Computed values

crystal & symmetry & case & method & remark & net μ$_{spin}$ per cell [μ_B] & highest spin magnetic moment among all atomic sites [μ_B] \\
\hline
ordered Hf$_{0.5}$Zr$_{0.5}$O$_{2}$ & #88 & v$_{Zr}^{0}$ center, 24 atoms per supercell & revPBE & - & 4 & 0.707 \\
MoSSe & #156 & substitutional vanadium impurity at the molybdenum site (site 3 of 4), 25% V-doped & PBE+D2 & doubtful: the moment doesn't fit the electron count, so bands are partly filled on this k-mesh & 0.817 & 0.703 \\
ordered AlP$_{0.5}$As$_{0.25}$Sb$_{0.25}$ & #6 & Se$_{As}$ center, 1 of 4 replaced & r2SCAN & doubtful & 0.167 & 0.020 \\
cubic SrTiO$_{3}$ & - & Ga$_{Ti}$ center, 1 of 8 replaced & WC & doubtful & 0.119 & 0.011 \\
ordered W$_{0.5}$Mo$_{0.5}$Se$_{2}$ & #2 & Bi$_{Mo}$ center, 1 of 4 replaced & PBE+rVV10L & doubtful & 0.001 & 0.000 \\
L10 NiCu & P4/mmm & Pt substituting for Cu, 1 in 16 & PBEsol & - & 3.689 & 0.220 \\
ordered Na$_{3}$OBr$_{0.5}$Cl$_{0.5}$ & #225 & S$_{Cl}$ center, 1 of 4 replaced & PBE & - & 1 & 0.181 \\
ordered BaTi$_{0.5}$Zr$_{0.5}$O$_{3}$ & #225 & Sb$_{Zr}$ center, 1 of 4 replaced & PW91 & doubtful & 0.254 & 0.070 \\
Al2TaNbN4O2 & P1 & C substituting for N (site 2 of 4), 25% C & PW91 & - & 1 & 0.325 \\
Pb2F2ClBr & P4mm & neutral F vacancy, 24-atom cell & PBE & - & 1 & 0.287 \\
ordered Mg$_{0.5}$Cd$_{0.5}$S$_{0.5}$Te$_{0.5}$ & #156 & Ag$_{Cd}$ center, (0001) biaxial strain ε$_{∥}$ = +1% (ordered-cell indexing), 25% Ag & LAK & doubtful: the moment doesn't fit the electron count, so bands are partly filled on this k-mesh & 0.522 & 0.128 \\
sinoite (Si$_{2}$N$_{2}$O) & - & v$_{Si}^{0}$ center, 30 atoms per supercell & PBE+D4 & - & 4 & 0.962 \\